| Crystal | Symmetry | Theory | Electron-phonon coupling λ |
|---|---|---|---|
| Sc$_6$SiS$_5$ | C2/m | linear response in r2SCAN | 0.39 |
| Ca$_3$Pd$_4$Ge$_4$ | Immm | linear response in r2SCAN | 0.45 |